At the r2SCAN meta-GGA level, La6Ni6P17 (#217) shows a magnetization M of 0.00 Bohr magnetons per atom.

According to HSE06+D3, magnesium indium telluride (#166) has a magnetization M of 0.00 Bohr magnetons per atom.

According to r2SCAN+rVV10, Ge4O3F9 (#146) has a magnetization M of 0.00 Bohr magnetons per atom.

According to r2SCAN+rVV10, CuAuGaAlTe4 (#82) has a magnetization M of 0.00 Bohr magnetons per atom.

According to r2SCAN+rVV10, matlockite-type calcium hydride bromide has a magnetization M of 0.00 Bohr magnetons per atom.

According to r2SCAN meta-GGA, tantalum oxynitride (#61) has a magnetization M of 0.00 Bohr magnetons per atom.

According to r2SCAN+rVV10, SrPo4Te3 (#152) has a magnetization M of 0.00 Bohr magnetons per atom.

According to vdW-DF3-opt2, Pt2TeSe2 (#166) has a magnetization M of 0.00 Bohr magnetons per atom.

According to optB86b-vdW, TlTe2 (P-3m1) has a magnetization M of 0.00 Bohr magnetons per atom.

According to r2SCAN+rVV10, Cs3Au7 (#65) has a magnetization M of 0.00 Bohr magnetons per atom.

According to r2SCAN meta-GGA, Be5Ga2N2S5 (R3m) has a magnetization M of 0.00 Bohr magnetons per atom.

At the r2SCAN meta-GGA level, Pt2TaO6 (P42/mnm) shows a magnetization M of 0.11 Bohr magnetons per atom.

According to r2SCAN+U, CdMnAlF7 (#11) has a magnetization M of 0.00 Bohr magnetons per atom.

At the r2SCAN meta-GGA level, LiPdF5 (#15) shows a magnetization M of 0.00 Bohr magnetons per atom.

At the r2SCAN meta-GGA level, Ca3NiH (#63) shows a magnetization M of 0.00 Bohr magnetons per atom.

At the r2SCAN meta-GGA level, LiCaO (#123) (remark: the magnetic order is undecided) shows a magnetization M of 0.26 Bohr magnetons per atom.

According to r2SCAN+rVV10, HgCdAsBr (#10) has a magnetization M of 0.00 Bohr magnetons per atom.

At the r2SCAN meta-GGA level, Ga3PTe3 (#9) shows a magnetization M of 0.00 Bohr magnetons per atom.

According to DFT (PBEsol), HfZnGa2 (#139) has a magnetization M of 0.00 Bohr magnetons per atom.

At the r2SCAN+U level, CsNaV2Si4O12 (#12) shows a magnetization M of 0.00 Bohr magnetons per atom.

According to r2SCAN meta-GGA, TiW18O38 (#143) has a magnetization M of 0.00 Bohr magnetons per atom.

According to r2SCAN+rVV10, ordered Hf0.875Zr0.125O2 (#1) has a magnetization M of 0.00 Bohr magnetons per atom.

At the r2SCAN meta-GGA level, Mn2NTe (#63) (remark: the magnetic order is undecided) shows a magnetization M of 0.12 Bohr magnetons per atom.

At the r2SCAN+rVV10 level, Bi4Sn7Te13 (#2) shows a magnetization M of 0.00 Bohr magnetons per atom.

According to r2SCAN meta-GGA, rhombohedral lanthanum gallate has a magnetization M of 0.00 Bohr magnetons per atom.

According to r2SCAN+rVV10, tungsten sulfoselenide (#6) has a magnetization M of 0.00 Bohr magnetons per atom.

At the r2SCAN meta-GGA level, Ni2Te (#194) shows a magnetization M of 0.00 Bohr magnetons per atom.

According to r2SCAN meta-GGA, MoCrP4 (Cm) has a magnetization M of 0.00 Bohr magnetons per atom.

According to r2SCAN+rVV10, Ta2As (#129) has a magnetization M of 0.00 Bohr magnetons per atom.

According to r2SCAN meta-GGA, PbSi (#216) has a magnetization M of 0.00 Bohr magnetons per atom.

At the r2SCAN meta-GGA level, Pb2In2S5 (#63) shows a magnetization M of 0.00 Bohr magnetons per atom.

At the r2SCAN meta-GGA level, Y3Cu2AuTe6 (#157) shows a magnetization M of 0.00 Bohr magnetons per atom.